Computed values

Task: estimate the LDA result for Zr3CN [R-3] (+1.6% uniaxial strain along [0001]).
Answer: density of states within about 0.2 eV of the Fermi level 0.728 states/eV per atom

Task: estimate the PBE result for cubic TaSrO3 (remark: without LO-TO splitting).
Answer: top optical phonon 608 cm-1